Computed values

Formula  Symmetry  Theory  Formation energy from the elements [eV per atom]
Ca3AgIn2  P4/mmm  LDA  -0.50